Formula; Space group; Case; Method; Result
ZnBeTe2; Pmn21; holes; HSE06 + spin-orbit coupling; "maximum power factor divided by relaxation time at 300 K 5.3 ×10¹⁰ W/(m K² s); maximum power factor divided by relaxation time at 600 K 17 ×10¹⁰ W/(m K² s); maximum power factor divided by relaxation time at 900 K 30 ×10¹⁰ W/(m K² s)"
RbSr2Nb3O10; P4/mmm; holes; r2SCAN + spin-orbit coupling; "Seebeck coefficient at 300 K and a carrier concentration of 1e+18 cm⁻³ 744 μV/K; Seebeck coefficient at 300 K and a carrier concentration of 1e+19 cm⁻³ 545 μV/K; Seebeck coefficient at 300 K and a carrier concentration of 1e+20 cm⁻³ 348 μV/K; Seebeck coefficient at 300 K and a carrier concentration of 1e+21 cm⁻³ 158 μV/K"